Simulation summary

* amorphous As5Se95: r2SCAN+rVV10 (remark: a learned potential made the glass; its conductivities tend to be high) Cahill-Watson-Pohl minimum thermal conductivity at T = 300 K 0.22 W/m-K, Cahill–Pohl κ_min in the high-temperature limit 0.23 W/m-K, longitudinal sound speed cL 1.96 km s⁻¹, transverse sound velocity 1.02 km s⁻¹
* amorphous germanium-antimony-selenium (37 at.% Ge, 5 at.% Sb and 58 at.% Se): r2SCAN+rVV10 (remark: a learned potential made the glass; its conductivities tend to be high) Cahill-Watson-Pohl minimum thermal conductivity at T = 300 K 0.32 W/m-K, Cahill–Pohl κ_min in the high-temperature limit 0.32 W/m-K, longitudinal sound speed cL 2.56 km s⁻¹, transverse sound velocity 1.42 km s⁻¹
* amorphous Si35.8Sr6.8O15.5N41.9: r2SCAN+rVV10 (remark: a learned potential made the glass) Cahill-Watson-Pohl minimum thermal conductivity at T = 300 K 1.3 W/m-K, Cahill–Pohl κ_min in the high-temperature limit 1.6 W/m-K, longitudinal sound speed cL 7.50 km s⁻¹, transverse sound velocity 4.29 km s⁻¹
* amorphous tin-germanium-tellurium (8 at.% Sn, 39 at.% Ge and 53 at.% Te): r2SCAN+rVV10 (remark: a learned potential made the glass; its conductivities tend to be high) Cahill-Watson-Pohl minimum thermal conductivity at T = 300 K 0.30 W/m-K, Cahill–Pohl κ_min in the high-temperature limit 0.31 W/m-K, longitudinal sound speed cL 2.58 km s⁻¹, transverse sound velocity 1.43 km s⁻¹
* amorphous Al-Y-Hf-Ti-O (cation ratio Al:Y:Hf:Ti = 44:23:19:14): r2SCAN+rVV10 (remark: a learned potential made the glass) Cahill-Watson-Pohl minimum thermal conductivity at T = 300 K 1.1 W/m-K, Cahill–Pohl κ_min in the high-temperature limit 1.3 W/m-K, longitudinal sound speed cL 6.06 km s⁻¹, transverse sound velocity 3.21 km s⁻¹
* amorphous In-Sn-W-Mg-O (cation ratio In:Sn:W:Mg = 69:19:7:5): r2SCAN+rVV10 (remark: a learned potential made the glass) Cahill-Watson-Pohl minimum thermal conductivity at T = 300 K 0.86 W/m-K, Cahill–Pohl κ_min in the high-temperature limit 0.95 W/m-K, longitudinal sound speed cL 4.80 km s⁻¹, transverse sound velocity 2.40 km s⁻¹
* amorphous Al59Si22La19 oxide: r2SCAN+rVV10 (remark: a learned potential made the glass) Cahill-Watson-Pohl minimum thermal conductivity at T = 300 K 1.1 W/m-K, Cahill–Pohl κ_min in the high-temperature limit 1.2 W/m-K, longitudinal sound speed cL 5.82 km s⁻¹, transverse sound velocity 3.15 km s⁻¹
* amorphous La15.7Hf13.3Zr11.3O34.1N25.7: r2SCAN+rVV10 (remark: a learned potential made the glass) Cahill-Watson-Pohl minimum thermal conductivity at T = 300 K 0.80 W/m-K, Cahill–Pohl κ_min in the high-temperature limit 0.87 W/m-K, longitudinal sound speed cL 4.69 km s⁻¹, transverse sound velocity 2.45 km s⁻¹
* amorphous germanium-selenium-sulfur (47 at.% Ge, 21 at.% Se and 32 at.% S): r2SCAN+rVV10 (remark: a learned potential made the glass; its conductivities tend to be high) Cahill-Watson-Pohl minimum thermal conductivity at T = 300 K 0.40 W/m-K, Cahill–Pohl κ_min in the high-temperature limit 0.41 W/m-K, longitudinal sound speed cL 2.97 km s⁻¹, transverse sound velocity 1.67 km s⁻¹
* amorphous germanium-arsenic-tellurium-selenium (22 at.% Ge, 14 at.% As, 11 at.% Te and 53 at.% Se): r2SCAN+rVV10 (remark: a learned potential made the glass; its conductivities tend to be high) Cahill-Watson-Pohl minimum thermal conductivity at T = 300 K 0.26 W/m-K, Cahill–Pohl κ_min in the high-temperature limit 0.26 W/m-K, longitudinal sound speed cL 2.19 km s⁻¹, transverse sound velocity 1.21 km s⁻¹
* amorphous La-Si-Ta-O (cation ratio La:Si:Ta = 53:30:17): r2SCAN+rVV10 (remark: a learned potential made the glass) Cahill-Watson-Pohl minimum thermal conductivity at T = 300 K 0.80 W/m-K, Cahill–Pohl κ_min in the high-temperature limit 0.87 W/m-K, longitudinal sound speed cL 4.66 km s⁻¹, transverse sound velocity 2.38 km s⁻¹
* amorphous Zr-Ti-La-Sr-O (cation ratio Zr:Ti:La:Sr = 41:25:23:11): r2SCAN+rVV10 (remark: a learned potential made the glass) Cahill-Watson-Pohl minimum thermal conductivity at T = 300 K 0.94 W/m-K, Cahill–Pohl κ_min in the high-temperature limit 1.1 W/m-K, longitudinal sound speed cL 5.38 km s⁻¹, transverse sound velocity 2.79 km s⁻¹